DFT results

[B3LYP-D4/C-PCM] first transition state of Zr-O bond breaking in the wet etching of ZrO₂ by aqueous HF₂⁻ (cluster model Zr(OH)₃-OZr(OH)₃), 2 further explicit waters, etchant at 1 mol/L, a path on which the metal first binds the new group; at this point: Zr-F forms: Zr-O distance (bond to the leaving group) = 1.957 Å, magnitude of the imaginary frequency = 100 cm-1, Zr-F distance (forming bond) = 3.132 Å, angle between the forming bond and the bond to the leaving group = 78 degrees